Calculated properties

Crystal; Functional; Remark; Result
bilayer MoO2Br2; r2SCAN+rVV10; this method failed a lab check: normal stiffness; normal stiffness 42.4 GPa/nm
MoSe2(0001) [P63/mmc]/Ag2GeS3(010) [Cmc21] heterointerface; r2SCAN+rVV10 with HSE06 band edges; -; "valence offset (film less substrate) 0.706 eV; conduction offset (film less substrate) 0.486 eV"
Ti5Al2C3(0001) [R-3m]/Co2FeAl(111) [Fm-3m] stack; r2SCAN+rVV10; -; "work of separation 4.53 J/m²; shortest distance across 2.34 Å; contact potential 0.323 eV"
Ir(110) [Fm-3m] on top of ZrGeTe4(010) [Cmc21]; r2SCAN+rVV10 with HSE06 band edges; this method failed a lab check: a barrier's change between two metals on one substrate; "electron barrier 0.231 eV; hole barrier 0.407 eV"